Calculated properties

| crystal | symmetry | system | theory | remark | result |
|---|---|---|---|---|---|
| VMn3Te8 | - | neutral V-on-Te antisite (next to 3 Mn) in a sheet, 36-atom cell | GGA-PBEsol | doubtful: the moment doesn't fit the electron count, so bands are partly filled on this k-mesh | computed E<sub>LUMO</sub> − E<sub>HOMO</sub> 0.000 eV |
| monoclinic Se1 Te3 W2 | P2<sub>1</sub>/m | - | HSE | - | computed VBM–CBM gap 1.25 eV |
| tetragonal Cs1 H2 K1 Pd1 | I4mm | (110) facet, 6.0 Å thick | r²SCAN | - | EA 1.14 eV |
| monoclinic Bi3 Ga1 S3 Se2 Te1 | Pm | - | rev-vdW-DF2 | - | enthalpy of mixing ΔH<sub>mix</sub> from the Pm end members Bi<sub>3</sub>GaS<sub>3</sub>Te<sub>3</sub> and Bi<sub>3</sub>GaS<sub>3</sub>Se<sub>3</sub> 5.257 meV atom⁻¹; direction-averaged hole mass m<sub>h</sub> (harmonic mean) 0.547 m_0 |
| orthorhombic Ga2 Mn1 O8 W1 | Cmmm | Sn substituting for Ga (SnGa), sublattice concentration 1/8 | r2SCAN+rVV10 | - | net magnetic moment of the simulation cell (spin only) 13 μB; largest local magnetic moment (spin contribution) 2.782 μB |
| A-site-ordered spinel CuGaCr<sub>4</sub>S<sub>8</sub> | - | neutral missing Cr atom (VCr), 28-atom supercell | HSE | not the ground state | computed widest band gap in the vicinity of the Fermi level 0.537 eV; computed E<sub>LUMO</sub> − E<sub>HOMO</sub> 0.537 eV; net magnetic moment of the simulation cell (spin only) 18 μB; largest local magnetic moment (spin contribution) 3.048 μB |
| tetragonal Al5 Cu4 Ni1 | P4/mmm | - | DFT-LDA | doubtful: it includes the strain energy of another functional's geometry | ΔE<sub>f</sub> -0.30 eV atom⁻¹ |
| perovskite calcium tin oxide | - | Bi substituting for Sn (BiSn), sublattice concentration 1/8 | DFT-LDA | - | net magnetic moment of the simulation cell (spin only) 0.927 μB; largest local magnetic moment (spin contribution) 0.161 μB |